Calculated properties

r2SCAN+rVV10 predicts that a bilayer of H-WSTe (Te-W-S from the bottom) on MoSe2 midway between AbA BaB and AbA CbC stacking (anion positions in capital letters, lowest plane first, strained to remove the lattice mismatch) (remark: not checked against measurements) has a total energy relative to the AbA BaB configuration of 29.35 meV per unit cell, a vertical distance between the nearest atomic planes of adjacent layers of 3.599 Å and an electrostatic potential difference (vacuum above minus vacuum below) of -1326.0 mV.
DFT-r2SCAN predicts that an H atom (of a hydroxyl; nearest O at 0.990 and 1.81 Å; its O has Ga at 1.85 Å (which has 4 O), In at 2.16 Å (5 O)) at interstitial H (charge +1; as a hydroxyl; nearest metals Ga at 2.4 Å, Ga at 2.6 Å, In at 2.8 Å, Zn at 3.1 Å and In at 3.3 Å) in amorphous indium gallium zinc oxide with an atomic ratio of In:Ga:Zn = 1:1:2 (remark: such values missed their lab check, which had only other elements; a learned potential made the glass) has an electric quadrupole coupling constant C_Q of the ²H nucleus of 0.219 MHz and an EFG tensor asymmetry of 0.09.
DFT-PBEsol predicts that the band of the bend of SiH bonded to Ge and two Si (mixed with the motion of the slab's own bonds; the lower in wavenumber of 2 such; one mode per cell) at the reacting site after the step SiH2* → SiH* + H* (bridging neighbouring atoms of two dimers in one row (Si and Ge)) on otherwise unpassivated Si(001)-2×1 surface (computational cell 2.4 nm² in area) (remark: not checked against measurements; the product may have lower forms) has an infrared intensity I<sub>⊥</sub> (per cell, field perpendicular to the surface plane) of 0.0 km/mol.
DFT-r2SCAN predicts that polar orthorhombic (Pca21) ZrO2 with Ga on 6.25% of the cation sites and compensating vacancies on 1.56% of the O sites ((001) film at -2% biaxial strain, one quasi-random Zr30Ga2O63 cell) (remark: not checked against measurements) has a cell parameter a of 5.175 Å, a b-axis lattice parameter of 4.960 Å and a c-axis lattice parameter of 5.153 Å.
DFT-r2SCAN predicts that N on the O site (NO) in sinoite (Si<sub>2</sub>N<sub>2</sub>O) (charge -1, Cs symmetry, local vibrational mode: the highest of 2, an asymmetric Si-N-Si stretch) (remark: its lab check passed, but had no case like this) has a harmonic frequency of 1317 cm-1 and a harmonic wavenumber after ¹⁴N → ¹⁵N isotopic substitution at the defect N atom of 1284 cm-1.
TASK on r2SCAN geometries predicts that InGaZnO4 (R3m) with Al on 6.25% of the Ga sites (7.7×10²⁰ cm⁻³) (crystal with Ga and Zn in separate layers, periodic array of neutral dopants, at the undoped r2SCAN lattice, no spin-orbit coupling) (remark: not checked against measurements) has a relative conduction band velocity at E<sub>F</sub> assuming one electron per dopant (doped over undoped, with the dopant-array band-folding correction) of 0.99, a fraction of spectral weight remaining in the unfolded conduction band at the one-electron-per-dopant filling level of 100 %, a relative Al weight in conduction-band states at the one-electron-per-dopant filling level of 0.3 % and a projected weight of the undoped conduction band on the atom to be replaced, at the level one electron per dopant would reach of 1.1 %.
HSE06 + Boltzmann transport with a constant mean free path predicts that ScOsB2 (space group Pnma) (r2SCAN structure, axes b < a < c) (remark: not checked against measurements) has a transverse Lorentz-force magnetoresistance Δρ/ρ (mean over three axes, B × MFP = 100 T nm) of 1.4 %, a transverse Lorentz-force magnetoresistance Δρ/ρ (mean over three axes, B × MFP = 1000 T nm) of 46 %, a longitudinal orbital magnetoresistance Δρ/ρ at Bℓ = 100 T nm, averaged over three axes of 0.98 % and a longitudinal orbital magnetoresistance Δρ/ρ at Bℓ = 1000 T nm, averaged over three axes of 19 %.
PBEsol + Boltzmann transport with a constant mean free path predicts that BaCuSb (space group P63/mmc) (r2SCAN structure) (remark: the same calculation in r2SCAN missed its lab check; without dispersion, so weakly bound layers or chains may lie too far apart; it has a gap, or nearly one, in some functional, so may be no metal; the mean Hall coefficient's sign depends on the scattering that is assumed; so anisotropic that a polycrystal's value can lie far from the mean) has a low-field ordinary Hall constant at 295 K for a field applied along the a direction (positive if hole-like) of -63.0 ×10⁻¹⁰ m³/C, a low-field ordinary R<sub>H</sub> (295 K, H ∥ c) of 32.5 ×10⁻¹⁰ m³/C and a direction-averaged ordinary low-field Hall coefficient R<sub>H</sub> at 295 K (negative for electrons) of -31.2 ×10⁻¹⁰ m³/C.
rev-vdW-DF2 predicts that CH<sub>3</sub>NCH<sub>2</sub> adspecies on the Si termination of CoSi<sub>2</sub>(111) (remark: this method missed its lab check) has a chemisorption or physisorption energy (negative if bound) of -1.50 eV and a formation energy relative to CH<sub>4</sub>(g), NH<sub>3</sub>(g) and H<sub>2</sub>(g) of 1.61 eV.
binary-encounter-Bethe (BEB) theory on Hartree-Fock orbitals with an ωB97M-V threshold gives gaseous SiCl2(SMe) (name: dichloro(methanethiolato)silicon) (remark: not checked against measurements) a total EI cross section (70 eV) of 15.3 Å², a total EI cross section (100 eV) of 14.5 Å², a total EI cross section (200 eV) of 11.1 Å², a total EI cross section (500 eV) of 6.31 Å² and a total EI cross section (1000 eV) of 3.77 Å².
DFT-HSE06 gives O-site N with added H close to the a-Al<sub>2</sub>O<sub>3</sub>/a-InGaZn<sub>4</sub>O<sub>7</sub> interface (6.4 Å from interface 1 on the amorphous InGaZn<sub>4</sub>O<sub>7</sub> side) (remark: one site in one model; its depth differs with its charge; this method missed its lab check) an isotropic N-14 hyperfine coupling constant of the atom with the largest spin density, charge state +3 of 38.5 MHz.
a collision-limit estimate on r2SCAN-D4//PBE0-D3(BJ) gives the gas-phase reaction TeH(SiH3) → TeH + SiH3 (remark: not checked against measurements; spin-orbit coupling is treated only roughly) a log10 k<sub>∞</sub> (s⁻¹), upper bound, 200 °C of -10.5, a log10 k<sub>∞</sub> (s⁻¹), upper bound, 300 °C of -5.8 and a log10 k<sub>∞</sub> (s⁻¹), upper bound, 400 °C of -2.5.
r2SCAN+rVV10 predicts that a vacuum-separated ZrO<sub>2</sub> (101) slab containing 5 cation planes and constructed from the tetragonal structure (space group P42/nmc) (each surface loses 1 O per 45 Å² cell and gains 2 Cl per O lost, hkl referred to a 3.6 × 3.6 × 5.2 Å cell) (remark: not checked against measurements) has an average cation Bader charge in cation layer 1 from the surface (averaged over both surfaces) of 2.64 e, an average cation Bader charge in cation layer 2 from the surface (averaged over both surfaces) of 2.69 e and an average cation Bader charge in cation layer 3 from the surface (averaged over both surfaces) of 2.69 e.
HSE06 on r2SCAN geometries predicts that a Ga atom (bonded to 6 O at 1.91 to 2.20 Å) in amorphous In-Ga-O with In:Ga = 1:5 (quenched, defect-free, sample ID 2) (remark: such values missed their lab check; a learned potential made the glass) has a ⁷¹Ga quadrupole coupling constant (C_Q) of 8.5 MHz.
DFT-r2SCAN predicts that Al on Mo's site in MoN (space group Pnma) (remark: not checked against measurements; the perfect host can distort, which makes this less sure) has a dissolution energy of Al with elemental bulk Al and Mo as reference states of -0.37 eV.
rev-vdW-DF2//r2SCAN+rVV10 gives the reaction Ge-H* + SiH4 → Ge-SiH3* + H2 on Si0.5Ge0.5(100)-(2×1), with one H on each dimer atom (1.22 nm² cell) (remark: r2SCAN+rVV10 missed its lab check on barriers; one random arrangement of the alloy) a reaction barrier from the adsorbed state of 1.79 eV and an apparent activation energy relative to the separated reactants of 1.59 eV.
ωB97M-V/C-PCM//B3LYP-D4 gives the aqueous oxidation of the Si-H bond of Si(OH)-H on an edge of a ten-atom cage cut from silicon and capped with H, as on a (100) face (a cluster model of silicon) by peracetic acid (3 further explicit waters, etchant at 1 mol/L, multistep oxidation) (remark: this method missed its lab check) a relative Gibbs energy of the pre-reactive complex (25 °C, separated reactants as zero) of 22.0 kJ/mol, a ΔG(separated reactants → TS1) for Si-O formation with 3 H transfers at 25 °C of 85.2 kJ/mol, a Gibbs energy of the addition intermediate at 25 °C measured from the isolated reactants of 37.9 kJ/mol, a Gibbs energy of the second transition state relative to the separated reactants (H-O forms, Si-H breaks, O-O breaks and 3 H transfers, 25 °C) of 109.6 kJ/mol and a Gibbs energy ΔG of the post-reactive complex relative to the reactants at infinite separation (25 °C) of -413.6 kJ/mol.
r2SCAN+rVV10 predicts that wurtzite-structure ZnO with 16.7% of its cation sites occupied by Mg ((0001) film, -2% epitaxial strain, one Zn<sub>40</sub>Mg<sub>8</sub>O<sub>48</sub> SQS supercell) has a mean Z* of Zn normal to the c axis of 2.02 e, a mean Born dynamical charge of Zn along [0001] or [001] (c axis) of 2.12 e, a mean Z* of Mg normal to the c axis of 1.91 e, a mean Born dynamical charge of Mg along [0001] or [001] (c axis) of 1.95 e, a mean Z* of O normal to the c axis of -2.00 e and a mean Born dynamical charge of O along [0001] or [001] (c axis) of -2.09 e.
r2SCAN+rVV10//rev-vdW-DF2 predicts that the Ta(HF)(NH) adsorbate on an ε-TaN(10-11) slab with N termination (remark: the same calculation in rev-vdW-DF2 missed its lab check; some starts fell apart, so it may be short-lived) has a formation energy taking Ta(s), HF(g), NH<sub>3</sub>(g) and H<sub>2</sub>(g) as the reference states of -1.27 eV.
harmonic transition-state theory on RPBE//rev-vdW-DF2 predicts that *HCO → *CO + *H on C54-TiSi<sub>2</sub>(111) (Si-terminated) (remark: no saddle was found on the path) has a log10 of the rate constant of the forward reaction in s⁻¹ at 200 °C of 9.5, a log10 of the rate constant of the forward reaction in s⁻¹ at 300 °C of 10.4, a log10 of the rate constant of the forward reaction in s⁻¹ at 400 °C of 11.1 and a log10 of the reverse reaction rate per site in s⁻¹ at unit coverages and 300 °C of 5.4.
r2SCAN+rVV10//rev-vdW-DF2 predicts that the reaction cyclo[CH2CH2CH2CHCH]* → cyclo[CH2CH2CHCHCH]* + H* on Ni/Si-terminated NiSi(111) (remark: not checked against measurements) has a reaction energy at infinite separation of the adsorbed species of -0.77 eV.
rev-vdW-DF2//r2SCAN+rVV10 gives dichlorobis(cyclopentadienyl)hafnium adsorbed on methylated amorphous SiO2 (a model of SiOCH), with 2.8 Si-CH3 and 1.4 OH per nm² (1.45 nm² cell) (remark: not checked against measurements; one patch of a glass that a learned potential made; the slab may have a lower form) a molecular ΔE<sub>ads</sub> (negative for binding) of -0.81 eV.
TASK on r2SCAN geometries gives GaAs (F-43m) with Se on 6.25% of the As sites (1.4×10²¹ cm⁻³) (periodic array of neutral dopants, at the undoped r2SCAN lattice, no spin-orbit coupling) (remark: the same calculation in HSE06 missed its lab check; the sampled k-points may miss some valleys) an increase in the optical gap ΔE<sub>g</sub>,opt (undoped host, equal electron density in jellium) of 0.876 eV, an electron optical mass in the jellium-doped pure host at equal carrier density of 0.237 m₀ and a Drude plasma frequency of the pristine host with the same electron concentration and a uniform compensating background of 2.83 eV.
r2SCAN+rVV10 predicts that the reaction HfCpCl3 → Hf(C5H5)Cl2* + Cl* (HfCpCl3 = trichloro(cyclopentadienyl)hafnium) on bare Ru(0001) (1.01 nm² cell) (remark: not checked against measurements) has a ΔE, separated reactants → adsorbed products of -3.20 eV.
transition-state theory on rev-vdW-DF2//r2SCAN+rVV10 gives the reaction Ru(chd)(CO)3 → Ru(chd)(CO)2* + CO (Ru(chd)(CO)3 = tricarbonyl(1,3-cyclohexadiene)ruthenium) on amorphous Ta<sub>2</sub>O<sub>5</sub> with 4.7 OH per 100 Å² of surface (10 Pa gas pressure, 1.27 nm² cell) (remark: this method missed its lab check on sticking probabilities; a lower path may exist; one patch of a glass that a learned potential made; the slab has a lower form) a log10 of the net turnover frequency in s⁻¹ at 150 °C, neglecting competing reactions of -10.0, a log10 of the net turnover frequency in s⁻¹ at 250 °C, neglecting competing reactions of -8.4, a log10 of the net turnover frequency in s⁻¹ at 350 °C, neglecting competing reactions of -7.2 and a log10 of the net turnover frequency in s⁻¹ at 450 °C, neglecting competing reactions of -6.4.
RPBE//rev-vdW-DF2 predicts that the reaction Rh(acac)(CO)2* → Rh(CO)2* + acac* on Rh(111) precovered with 23.5 B per nm² (1.57 nm² cell, acac: acetylacetonate) (remark: the surface itself rearranges; the layer has a lower arrangement that the search missed; the saddle has no imaginary mode on a rigid slab; the search may have missed a lower arrangement of the layer) has an intrinsic activation energy of the surface step, from the adsorbed reactant of 1.88 eV.
ωB97M-V/SMD//B3LYP-D4 predicts that Si(NH<sub>2</sub>)<sub>2</sub>F-NHSiH<sub>3</sub> (silicon nitride cluster model) + HF in water at the first intermediate of Si-N cleavage (1 further explicit water, etchant at 1 mol/L, associative path; at this point: adduct) has a bond order (Wiberg) of the Si–N linkage to the departing fragment of 0.77, an intrinsic atomic orbital partial charge on the central silicon atom of 1.87 e and an IAO charge on the leaving N of -1.19 e.
optB88-vdW//r2SCAN+rVV10 gives the reaction O-H* + HfCp(OMe)3 → O-Hf(OMe)3* + CpH (HfCp(OMe)3 = (cyclopentadienyl)trimethoxohafnium) on wurtzite-type CoO(0001) surface with a bridging OH coverage of 5.7 nm⁻² (model of the native oxide of Co) (1.40 nm² of surface per supercell) (remark: r2SCAN+rVV10 missed its lab check on barriers; other bonds change too; this method nearly closes the oxide's gap) an apparent activation energy relative to the separated reactants of -1.47 eV.
DFT-r2SCAN gives off-center O on Al's site in PtAl2 (space group Fm-3m) (remark: not checked against measurements; a host atom left its site as it relaxed) an E<sub>f</sub> − E<sub>f</sub>,min for O sites, Pt-rich limit bounded by zero native defect formation energy of 1.88 eV, an E<sub>f</sub> − E<sub>f</sub>,min for O sites, Al-rich limit bounded by zero native defect formation energy of 4.06 eV and a ΔE<sub>f</sub> relative to the most stable O site (midpoint chemical potentials) of 2.95 eV.
r2SCAN on r2SCAN+rVV10 geometries predicts that the reaction Si-O + HF → Si-F + H-O of one molecule with one Si-O bond in amorphous MgSiO3 (at one 1.7 Å bond picked as typical, with the attacked Si bonded to 4 O, and the leaving O to 2 Si and 1 Mg at angles of 110° and 111° to the bond) (remark: barely checked against measurements; a learned potential made the glass; other bonds change too; probably about 0.2 eV too low, to judge by coupled cluster on molecules; the search is unsure in glasses with a metal) has a TS energy (relative to the isolated molecule and bare glass) of 1.61 eV and an activation energy relative to the molecule's lowest-energy state next to the bond of 0.21 eV.
detailed balance with unit sticking on r2SCAN+rVV10//rev-vdW-DF2 predicts that SiH3Cl adsorbed on Si-terminated IrSi(011) (axes b < a < c) (remark: the same calculation in rev-vdW-DF2 missed its lab check on binding energies; some starts fell apart, so it may be short-lived) has a desorption rate constant at 200 °C, log10(k/s⁻¹) of 10.6, a desorption rate constant at 300 °C, log10(k/s⁻¹) of 11.2 and a desorption rate constant at 400 °C, log10(k/s⁻¹) of 11.7.
r2SCAN+rVV10 predicts that the clean Cu(111) surface after uptake of 13.7 N atoms/nm² (periodic surface cell, 0.66 nm² in area) (remark: a rebuilt layer, which a real surface needn't reach; from a provisional projection) has an initial mean ICOHP of intact Cu–Cu backbonds, surface Cu later bonded to 2 added N of -0.84 eV and a mean ICOHP of remaining copper–copper back bonds after the modification at surface Cu attached to 2 added N of -0.50 eV.